{"compound": "Al2 Pt1 Ru1", "space_group": "#123", "method": "HSE06", "remark": "without LO-TO splitting", "highest Γ-point phonon frequency [cm⁻¹]": 338}
{"compound": "Na1 P1 Rb2", "space_group": "#194", "system": "+1.5% isotropic strain within the (0001) plane", "method": "HSE06", "remark": "without LO-TO splitting", "highest Γ-point phonon frequency [cm⁻¹]": 175}
{"compound": "Mo2 Ta1", "space_group": "#63", "method": "EAM (force field)", "remark": "without LO-TO splitting", "highest Γ-point phonon frequency [cm⁻¹]": 244}
{"compound": "InAl3AsBi3", "space_group": "Amm2", "system": "on the lattice of InAl3AsSb3", "method": "PBEsol+SOC", "remark": "without LO-TO splitting", "highest Γ-point phonon frequency [cm⁻¹]": 342}
{"compound": "Ba2 Ga1 Si1", "space_group": "#38", "method": "PBEsol", "remark": "without LO-TO splitting", "highest Γ-point phonon frequency [cm⁻¹]": 270}
{"compound": "Ac2 Lu2 S1 Te5", "space_group": "#8", "system": "-0.8% isotropic strain within the (010) plane", "method": "r2SCAN", "remark": "without LO-TO splitting", "highest Γ-point phonon frequency [cm⁻¹]": 213}
{"compound": "In1 Ni2 Ta1", "space_group": "#225", "method": "PBEsol", "remark": "without LO-TO splitting", "highest Γ-point phonon frequency [cm⁻¹]": 198}
{"compound": "Cu1 Mo6 Rh1", "space_group": "#200", "method": "PBEsol", "remark": "without LO-TO splitting", "highest Γ-point phonon frequency [cm⁻¹]": 275}
{"compound": "RbYLuF7", "space_group": "Amm2", "method": "r2SCAN", "remark": "without LO-TO splitting", "highest Γ-point phonon frequency [cm⁻¹]": 515}
{"compound": "Al1 Zn2", "space_group": "#139", "method": "HSE06", "remark": "without LO-TO splitting", "highest Γ-point phonon frequency [cm⁻¹]": 321}
{"compound": "Cu2InAlS4", "space_group": "I-42m", "system": "-4.5% uniaxial strain along [001]", "method": "AM05", "remark": "without LO-TO splitting", "highest Γ-point phonon frequency [cm⁻¹]": 442}
{"compound": "Br6 In2 Pb1", "space_group": "#146", "method": "PBEsol", "remark": "without LO-TO splitting", "highest Γ-point phonon frequency [cm⁻¹]": 180}